Simulation summary

[rVV10] H3SBr in R3m, V_H (q = 0), 35-atom supercell: total magnetization of the cell = 1 Bohr magnetons, largest local magnetic moment (spin contribution) = 0.238 Bohr magnetons
[r2SCAN] AlGa6As5Sb2 in R3m, Cd_Al, 1-in-4 replacement (remark: doubtful: the moment doesn't fit the electron count, so bands are partly filled on this k-mesh): total magnetization of the cell = 0.556 Bohr magnetons, largest local magnetic moment (spin contribution) = 0.078 Bohr magnetons
[PBEsol] calcium molybdenum oxide (CaMoO4) in I41/amd, V_Ca (q = 0), 48-atom supercell: total magnetization of the cell = 2 Bohr magnetons, largest local magnetic moment (spin contribution) = 0.174 Bohr magnetons
[BEEF-vdW] Ga3In4Sb7 in Imm2, Ti_In (site 1 of 4), 1-in-8 replacement (remark: doubtful: the moment doesn't fit the electron count, so bands are partly filled on this k-mesh): total magnetization of the cell = 0.694 Bohr magnetons, largest local magnetic moment (spin contribution) = 0.667 Bohr magnetons
[r2SCAN+D3(BJ)] H4NI in P4/nmm, S substituting for I, 1 in 8: total magnetization of the cell = 1 Bohr magnetons, largest local magnetic moment (spin contribution) = 0.508 Bohr magnetons
[r2SCAN+rVV10] Co6FeGe in P-6m2, Fe_Co (q = 0) (site 1 of 2), 24-atom supercell: total magnetization of the cell = 39.22 Bohr magnetons, largest local magnetic moment (spin contribution) = 2.945 Bohr magnetons
[r2SCAN] chalcopyrite silver thioaluminate, Ta_Ag, 1-in-10 replacement: total magnetization of the cell = 4 Bohr magnetons, largest local magnetic moment (spin contribution) = 1.798 Bohr magnetons
[r2SCAN] RbO4Br in Pnma, V_Br (q = 0), 48-atom supercell (remark: doubtful: the cell isn't fully relaxed): total magnetization of the cell = 3 Bohr magnetons, largest local magnetic moment (spin contribution) = 0.559 Bohr magnetons
[r2SCAN] HfGe2Si3N8 in R-3m, neutral N interstitial, 28-atom cell: total magnetization of the cell = 1 Bohr magnetons, largest local magnetic moment (spin contribution) = 0.408 Bohr magnetons
[PBEsol] SnHfO4 in Pmn21, N_O (next to 2 Hf and 1 Sn), 6.25% N substitution: total magnetization of the cell = 0.998 Bohr magnetons, largest local magnetic moment (spin contribution) = 0.532 Bohr magnetons
[PBEsol] B5N2PAs2 in Cm, V_N (q = 0) (site 1 of 2), 30-atom supercell: total magnetization of the cell = 1 Bohr magnetons, largest local magnetic moment (spin contribution) = 0.104 Bohr magnetons
[rVV10] SbSeCl in P21/m, neutral Se-on-Sb antisite, 24-atom cell (remark: doubtful: the moment doesn't fit the electron count, so bands are partly filled on this k-mesh): total magnetization of the cell = 0.715 Bohr magnetons, largest local magnetic moment (spin contribution) = 0.177 Bohr magnetons
[PBEsol] TlLaNa2I6 in R3, V_Na (q = 0) (site 2 of 2), 30-atom supercell (remark: doubtful: the moment doesn't fit the electron count, so bands are partly filled on this k-mesh): total magnetization of the cell = 0.555 Bohr magnetons, largest local magnetic moment (spin contribution) = 0.102 Bohr magnetons
[r2SCAN+rVV10] Cs2CoS2F in P-3m1, neutral F interstitial, 24-atom cell: total magnetization of the cell = 1 Bohr magnetons, largest local magnetic moment (spin contribution) = 0.102 Bohr magnetons
[MS-PBEl] InMg2SbN4 in Pmn21, Ag_Mg, 1-in-16 replacement: total magnetization of the cell = 0.999 Bohr magnetons, largest local magnetic moment (spin contribution) = 0.273 Bohr magnetons
[MGGAC] CuIn5Se8 in C2, neutral In vacancy (site 2 of 4), 28-atom cell (remark: doubtful: the moment doesn't fit the electron count, so bands are partly filled on this k-mesh): total magnetization of the cell = 1.164 Bohr magnetons, largest local magnetic moment (spin contribution) = 0.289 Bohr magnetons
[LDA] TlAgNa2F6 in R3, V_Tl (q = 0), 40-atom supercell: total magnetization of the cell = 2.966 Bohr magnetons, largest local magnetic moment (spin contribution) = 0.530 Bohr magnetons
[r2SCAN] CsLiI2 in P4/nmm, neutral I vacancy (6-fold site), 64-atom cell: total magnetization of the cell = 1 Bohr magnetons, largest local magnetic moment (spin contribution) = 0.125 Bohr magnetons
[LDA] chalcopyrite silver aluminium diselenide, Fe_Al, 1-in-8 replacement: total magnetization of the cell = 5 Bohr magnetons, largest local magnetic moment (spin contribution) = 3.615 Bohr magnetons
[r2SCAN+D3(BJ)] GaIn2Se3 in C2/m, V_In (q = 0) (next to 1 In and 3 Se), 36-atom supercell: total magnetization of the cell = 1 Bohr magnetons, largest local magnetic moment (spin contribution) = 0.421 Bohr magnetons
[AM05] Ga3Al2N4P in Cm, neutral Ga vacancy (site 3 of 3), 30-atom cell: total magnetization of the cell = 0.999 Bohr magnetons
[TPSS] M'-YTaO4 in P2/c, N substituting for O (3-fold site), 12.5% N: total magnetization of the cell = 1 Bohr magnetons, largest local magnetic moment (spin contribution) = 0.516 Bohr magnetons
[rVV10] tetragonal tungstia in P4/ncc, Rh_W, 12.5% Rh substitution (remark: doubtful: the moment doesn't fit the electron count, so bands are partly filled on this k-mesh): total magnetization of the cell = 2.777 Bohr magnetons, largest local magnetic moment (spin contribution) = 1.080 Bohr magnetons
[PBEsol] La2MgGeO6 in R-3, Zr_La, 1-in-6 replacement (remark: doubtful: the cell isn't fully relaxed): total magnetization of the cell = 0.938 Bohr magnetons, largest local magnetic moment (spin contribution) = 0.264 Bohr magnetons